Within RPBE on rescaled r²SCAN geometries, cleavage through a sheet of Ir on Cu sites in the (100) plane of Cu [Fm-3m] (3.92 Ir per nm² or 1 per 4 primitive cells of the plane, neutral cell, cut between atomic planes 1.79 Å apart) (remark: not checked against measurements) is found to have a change in the work of rigid separation from the pure host value, per iridium atom of 0.68 eV, a σ_max of the rigid traction–separation curve (estimated at the r²SCAN peak position) of 21.5 GPa and an estimated change in peak cohesive stress (σ_max − σ_max,pure)/σ_max,pure at the r2SCAN peak-traction opening of 17.7 %.